r2SCAN meta-GGA predicts that Zr6PdPb2 (space group P-62m) has a mean atomic volume of 22.6 Å³ per atom.
r2SCAN+rVV10 predicts that Ge2(BO3)Br (space group P321) has a ΔHf of -1.54 eV atom⁻¹.
DFT (PBEsol) gives CaIr2Si2 (space group I4/mmm) (wavelength: 532, thickness: 10) a C* (CIE L*C*h) of 13, a solar absorptance αs (flat surface) of 48 %, a visible light transmission (VLT) at 10 nm film thickness of 29 %, a spectral bandwidth of optical hyperbolicity of 0.00 eV and a polarization contrast in reflectance at 532 nm of 17 points.
r2SCAN meta-GGA gives MnOsAs (space group P-62m) a transport spin polarisation Pt of -55 %, a minimum plasma frequency over all directions of 2.30 eV, a max. eigenvalue of the ωp tensor of 4.33 eV, a ρλ product of 24.4 10⁻¹⁶ Ω m², a (ρλ)_min (best transport axis) of 14.0 10⁻¹⁶ Ω m² and a (ρλ)_max (worst axis) of 38.9 10⁻¹⁶ Ω m².
r2SCAN meta-GGA predicts that LaBeB (space group P-6m2) has a ΔHf of 0.02 eV atom⁻¹.
r2SCAN meta-GGA gives Ba2LaSbO6 (space group R-3) a high-frequency dielectric constant ε∞ of 4.01, a minimum optical phonon frequency at q = 0 of 38 1/cm, an ω_max(Γ) with LO–TO splitting of 721 1/cm and an average frequency ω_avg of the polar lattice vibrations of 128 1/cm.
r2SCAN+rVV10 gives RaPb2Cl6 (space group Immm) a min. optical phonon freq. of 22 1/cm and a maximum phonon frequency ω_max of 202 1/cm.
rev-vdW-DF2 gives Ca2CuO3 (space group Immm) a ΔHf of -2.37 eV atom⁻¹.
r2SCAN+rVV10 gives In3AsTe2Br2 (space group P3m1) (remark: or more) a largest principal effective mass of holes of 50 m_0.
r2SCAN+U gives Sr2CoMoO6 (space group P-1) a mass per unit volume of 5.71 g/cc and a decomposition energy ΔEd (compound minus competing phases) of -26 meV/atom.
r2SCAN+rVV10 gives BiBr3 (space group R-3) (remark: without LO-TO splitting) a maximum zone-center phonon frequency (no LO-TO splitting) of 168 1/cm.
r2SCAN meta-GGA gives NaHfZr2N4 (space group Cmmm) a K0 of 212 GPa.
HSE06 hybrid DFT predicts that ScGaO3 (space group R3c) has a calculated minimum direct band gap of 5.75 eV.
r2SCAN+rVV10 gives CdSiP2 (space group I-42d) a minimum optical phonon frequency at q = 0 of 68 1/cm and an ω_max(Γ) with LO–TO splitting of 508 1/cm.
r2SCAN+rVV10 gives BaLaAgBr6 (space group P-6) a min. optical phonon freq. of 17 1/cm and a maximum phonon frequency ω_max of 172 1/cm.
r2SCAN meta-GGA predicts that B2 RhAl has a mean atomic volume of 13.2 Å³ per atom.
r2SCAN meta-GGA predicts that CoPtP (space group P4/nmm) has a mass per unit volume of 12.58 g/cc, a decomposition energy ΔEd (compound minus competing phases) of 50 meV/atom, a cohesion energy of 5.02 eV atom⁻¹ and a Fermi-level density of states of 0.24 per eV per atom.
r2SCAN, averaged at 300 K predicts that BaCd2P2 (space group P-3m1) has an average hole effective mass of 0.43 m_0.
r2SCAN meta-GGA gives half-Heusler ZrCoBi a ΔHf of -0.42 eV atom⁻¹.
r2SCAN meta-GGA predicts that Mg2IrSn2 (space group I41/amd) has a mass per unit volume of 7.61 g/cc, a decomposition energy ΔEd (compound minus competing phases) of -19 meV/atom, a cohesion energy of 3.79 eV atom⁻¹ and a Fermi-level density of states of 0.34 per eV per atom.
r2SCAN meta-GGA predicts that LiAuO2 (space group C2/m) has a mass per unit volume of 8.65 g/cc and a decomposition energy ΔEd (compound minus competing phases) of 84 meV/atom.
r2SCAN+rVV10 predicts that CsK3Se2 (space group Pn-3m) (remark: without LO-TO splitting) has a maximum zone-center phonon frequency (no LO-TO splitting) of 134 1/cm.
r2SCAN meta-GGA gives LaScSiH (space group I4/mmm) a smallest principal value of the phonon-limited resistivity tensor at room temperature of 31.59 μΩ cm, a maximum-to-minimum directional resistivity ratio of 2.21, a phonon contribution to the resistivity at 77 K (Ziman formula, r2SCAN meta-GGA) of 6.51 μΩ cm, a temperature coefficient of the phonon-limited resistivity at room temperature in r2SCAN of 0.39 % per K, an electron transport lifetime τtr at room temperature (Drude model, r2SCAN) of 20.1 fs and a Drude plasma frequency calculated with r2SCAN of 2.21 eV.
r2SCAN+rVV10 gives NaS2O3 (space group C2) a ΔHf of -1.40 eV atom⁻¹.